Task: estimate the DFT (r2SCAN) result for Sr substituting for Lu in cubic Laves phase LuAl2 [Fd-3m] (1 in 8).
Answer: DOS within ~0.4 eV of EF 0.446 states/eV per atom

Q: What does DFT-PBEsol give for Ga substituting for Si in MoGeSi [I4mm] (1 in 9) (remark: doubtful)?
A: The DOS within ~0.4 eV of EF is 0.207 states/eV per atom.

Q: What does GFN1-xTB (tight binding) give for a substitutional B impurity at the Si site (site 4 of 4) in trigonal C5 Mo1 Si4 [P3m1, no. 156] (1-in-16 replacement)?
A: The DOS within ~0.4 eV of EF is 0.307 states/eV per atom.

Task: estimate the DFT-PBE result for a substitutional Cl impurity at the C site in triclinic C1 Hf2 N1 [P-1, no. 2] (1-in-8 replacement).
Answer: DOS within ~0.4 eV of EF 0.255 states/eV per atom

Q: What does PBEsol+D3(BJ) give for cubic Ag3 As1 O4 [P-43n, no. 218]?
A: The DOS within ~0.4 eV of EF is 0.314 states/eV per atom.

Q: What does LAK give for a neutral Pd vacancy in SrPd2Ge2 [I4/mmm] (25-atom cell)?
A: The DOS within ~0.4 eV of EF is 0.520 states/eV per atom.

Q: What does DFT (LDA) give for a substitutional S impurity at the Te site in trigonal ordered Hf₀.₅Zr₀.₅Se₁.₅Te₀.₅ [P3m1, no. 156] (1-in-4 replacement)?
A: The DOS within ~0.4 eV of EF is 0.172 states/eV per atom.

Q: What does vdW-DF-C09 give for a substitutional C impurity at the N site in hexagonal ordered Hf₀.₅Zr₀.₅N [P-6m2, no. 187] (doped with 12.5% carbon)?
A: The DOS within ~0.4 eV of EF is 0.244 states/eV per atom.